DFT results

Calculations on an O atom (bonded to 2 In and 1 Ga; 3.23 Å from the defect) at interstitial H (charge +1; as a hydroxyl; nearest metals In at 2.4 Å, In at 2.8 Å, Zn at 2.8 Å, In at 2.8 Å and In at 2.9 Å) in a-InGaZnO (In:Ga:Zn = 3:1:1) with LAK on r²SCAN geometries (remark: such values missed their lab check; a learned potential made the glass) yield a quadrupole coupling C_Q of ¹⁷O of 4.83 MHz.

With rev-vdW-DF2//r²SCAN+rVV10, we obtain for atomic Cl adsorbed on fluorinated rutile GeO2(110), with 5.6 terminal F and 5.6 bridging F per nm² (at an adsorbate coverage of 0.93 per square nanometre) (remark: not checked against measurements; depends on the slab's thickness) an adsorption energy (negative if bound) of -0.18 eV and an adsorption energy (against half a free Cl2 molecule) of 1.23 eV.

Calculations on an interstitial iridium atom in beta-Si$_{3}$N$_{4}$ (P6$_{3}$/m) (net spin moment: 2 μB for charge +1, 1 μB for charge 0) with DD-r²SCAN (remark: such values missed their lab check) yield a vertical emission energy if radiative (electron capture at charge +1) of 1.99 eV, a vertical photoionization energy (electron release from charge 0) of 4.78 eV, a vertical emission energy if radiative (hole capture at charge 0) of 2.17 eV and a vertical photoionization energy (hole release from charge +1) of 4.96 eV.

Calculations on the H$_{3}$O⁺-assisted cleavage of the Si-O bond in the HSQ model cluster SiH(OH)$_{2}$-OSiH$_{3}$ by aqueous HF (3 additional explicit water molecules, 1 M preassociated etchant, associative pathway) with ωB97M-V/C-PCM//B3LYP-D4 (remark: this method missed its lab check; in ωB97M-V/SMD it lies below a neighboring minimum, so is no barrier from that side) yield a Gibbs energy of the third transition state relative to the separated reactants (Si-O breaks, 25 °C) of 36.0 kJ/mol.

With r²SCAN-D4/SMD//B3LYP-D4 with no outer waters, we obtain for the aqueous half-reaction [CrO2F(OH)] + 2 H2O + 3 H⁺ + 3 e⁻ ⇌ [CrF(OH)2(H2O)3] (remark: the same calculation in ωB97M-V/SMD missed its lab check; the method's mean absolute error on like measurements is 0.26 V) a standard reduction potential vs SHE of 0.81 V.

Calculations on Zr on Hf's site in 1T-HfS2 (P-3m1) with DD-RSH-CAM yield a distance from the Zr atom to its nearest neighbour, S (charge 0) of 2.54 Å and a displacement of the Zr atom from the lattice site (charge 0) of 0.00 Å.

With LAK on r²SCAN geometries, we obtain for GaN in the P63mc structure containing 6.1×10²⁰ beryllium impurities per cubic centimeter on 1.39% of the gallium lattice positions (periodic charge-neutral doping, pristine r2SCAN lattice constants, SOC not included) (remark: not checked against measurements) a number of free holes per dopant of 1.

With r²SCAN ΔSCF on r²SCAN+rVV10 geometries, we obtain for an F atom (in CF2; bonded to C; one of 2 alike) of reacted CF4 (split into CF2 (on Ta) and 2 × F (on Ta)) on TaN(100) (cubic, clean, distorted) (surface concentration Γ = 0.65 nm⁻²) (remark: its lab check passed, but had no case like this; the thin slab distorts; the surface is metastable, as it has a lower form; the slab is probably too thin, so it may be 0.4 eV off; other products may be lower) a core-level F 1s binding energy (from the Fermi level, calibrated to one measured line) of 686.73 eV.

With r²SCAN, we obtain for an O atom (bonded to 4 Zn; 3.66 Å from the defect) at an O vacancy holding two H (charge +2; as one H on metal and a hydroxyl; the missing O was bonded to 4 Zn; nearest metals Zn at 2.0 Å, Zn at 2.3 Å, Zn at 2.3 Å, Zn at 2.3 Å and Zn at 3.5 Å) in a-InGaZnO (In:Ga:Zn = 1:1:4) (remark: such values missed their lab check; a learned potential made the glass) a quadrupole coupling C_Q of ¹⁷O of 1.79 MHz and a field-gradient asymmetry η of 0.63.

Calculations on a Zn atom (bonded to 4 O; 3.67 Å from the defect) at interstitial H (charge +1; as a hydroxyl; nearest metals Zn at 2.2 Å, Ga at 2.5 Å, Ga at 2.8 Å, Zn at 2.8 Å and In at 3.0 Å) in a-InGaZnO (In:Ga:Zn = 3:1:2) with r²SCAN (remark: such values missed their lab check; a learned potential made the glass; the sign means little, as η is near 1) yield a quadrupole coupling C_Q of ⁶⁷Zn of 21.1 MHz and a field-gradient asymmetry η of 0.94.

With HSE06, we obtain for monoclinic (P21/c) Hf$_{0.5}$Zr$_{0.5}$O$_{2}$ with Ta on 6.25% of cation sites and N on 3.12% of anion sites (fully relaxed Hf$_{15}$Zr$_{15}$Ta$_{2}$O$_{62}$N$_{2}$ supercell, one special quasi-random structure) (remark: not checked against measurements) a theoretical band gap (counting any defect levels) of 4.93 eV.

With ωB97M-V//ωB97X-D3(BJ), we obtain for the gas-phase dissociation SeH(OEt)⁻ → Se(OEt) + H⁻ (remark: not checked against measurements) a dissociation energy at 0 K of 2.73 eV.

With B3LYP-D4/C-PCM with no outer waters, we obtain for [Mo(H$_{2}$PO$_{4}$)(H$_{2}$O)$_{5}$]2+ in water (octahedral, quartet, ligand bound by 1 phosphoryl O, protonated at phosphoryl O ×2; ligand, in any protonation state: phosphate) a bond length from Mo to the ligand's phosphoryl O of 2.070 Å, a shortest bond length from Mo to water of 2.141 Å and a longest bond length from Mo to water of 2.158 Å.

Calculations on an O atom (bonded to 1 In, 2 Ga and 1 Zn; 2.87 Å from the defect) at an O vacancy holding one H (charge +1; as H on metal; the missing O was bonded to 2 In and 1 Ga; nearest metals Ga at 1.8 Å, In at 2.0 Å, In at 2.4 Å, Zn at 3.2 Å and Zn at 3.3 Å) in amorphous InGaZnO4 (cooled at 3 K/ps) with LAK on r²SCAN geometries (remark: such values missed their lab check; a learned potential made the glass) yield a quadrupole coupling C_Q of ¹⁷O of -0.86 MHz.

With r²SCAN, we obtain for an interstitial ruthenium atom in α-Al$_{2}$O$_{3}$ (charge state -2) a Bader charge of O (one atom 1.0 Å from the defect's centre) of -1.55 e, a Bader charge of Al (one atom 1.8 Å from the defect's centre) of 2.41 e, a Bader charge of Al (one atom 2.0 Å from the defect's centre) of 2.43 e, a Bader charge of Al (one atom 2.1 Å from the defect's centre) of 2.47 e, a Bader charge of Al (one atom 2.5 Å from the defect's centre) of 2.38 e and a Bader charge of O (one atom 2.6 Å from the defect's centre) of -1.68 e.

With RPBE on r²SCAN+rVV10 geometries, we obtain for Ru adatom on a free-standing 1H-MoSe$_{2}$ monolayer with a V_Se2 column vacancy (top and bottom Se of the same column missing) (remark: not checked against measurements; leaving the opening costs more) a barrier to pass through the sheet from where it lands of 1.47 eV.